DFT results

When (H₂O₂)(Cl₂)₂ [P2₁] is calculated with r2SCAN+D3, the magnetization M is 0.00 μ_B/atom.
We ran r²SCAN on Li₂Mg₇ [P3̄1m] and found that its magnetization M is 0.00 μ_B/atom.
When NiOsS₄ [P2₁/c] is calculated with r²SCAN, the magnetization M is 0.00 μ_B/atom.
We ran r2SCAN+U on Ni₂Fe₅RuO₁₂ [R32] and found that its magnetization M is 0.00 μ_B/atom.